{"formula": "MnFe6Ga6", "sg": "Immm", "case": "neutral Fe vacancy (site 2 of 2), 26-atom cell, from the pure elements", "xc": "SevenNet-0 (machine-learned potential)", "energy of formation [eV]": 0.9}
{"formula": "Ga4BAs5", "sg": "R3m", "case": "neutral As vacancy (site 3 of 5), 70-atom cell, from the pure elements", "xc": "r²SCAN+D4", "remark": "doubtful: it includes the strain energy of another functional's geometry", "energy of formation [eV]": 3.5}
{"formula": "Co2Mg3Y2", "sg": "Cmmm, #65", "case": "neutral Y_Co, 35-atom cell, from the pure elements", "xc": "PBEsol", "remark": "doubtful: the cells may be in different spin or electronic states, so their differences needn't come from the stated change", "energy of formation [eV]": 1.9}
{"formula": "TiGa6", "sg": "P63/mmc", "case": "neutral Ti-on-Ga antisite (site 1 of 2), 28-atom cell, Ga-rich", "xc": "SevenNet-0 (machine-learned potential)", "energy of formation [eV]": 1.3}
{"formula": "Hf2Pt2S3Se5", "case": "neutral V_Se (site 2 of 3) in a sheet, 36-atom cell, from the pure elements", "xc": "PBEsol", "energy of formation [eV]": 1.0}
{"formula": "Ge6Mo2Ti", "sg": "C222, #21", "case": "neutral V_Mo, 36-atom cell, from the pure elements", "xc": "optB88-vdW", "remark": "doubtful: it includes the strain energy of another functional's geometry", "energy of formation [eV]": 1.3}
{"formula": "Cd2HgS6Zn3", "sg": "Pm, #6", "case": "neutral Hg_Cd (site 2 of 2), 24-atom cell, from the pure elements", "xc": "r2SCAN", "energy of formation [eV]": 1.2}
{"formula": "Al4InN5", "sg": "Imm2, #44", "case": "neutral Al_i, 50-atom cell, from the pure elements", "xc": "HSE06", "remark": "doubtful: it includes the strain energy of another functional's geometry", "energy of formation [eV]": 5.5}